2H-MoS2 (space group P6_3/mmc, no. 194), Cr_{Mo}
functional: HSE06
shortest Cr–S bond length, q = 0: 2.32 Å
Cr dopant offset from the lattice site at q = 0: 0.01 Å
shortest Cr–S bond length, q = -1: 2.30 Å
Cr dopant offset from the lattice site at q = -1: 0.13 Å

ordered GeSe0.75S0.25 (space group P-1, no. 2), Cr_{i}, alloy with ordered site occupancies
functional: HSE06
shortest Cr–S bond length, q = +2: 2.34 Å
shortest Cr–S bond length, q = +1: 2.28 Å
shortest Cr–S bond length, q = 0: 2.28 Å